Computed values

Within r²SCAN, GeNb$_{3}$O$_{8}$ (P4/mmm) is found to have a bulk modulus B$_{0}$ of 180 GPa.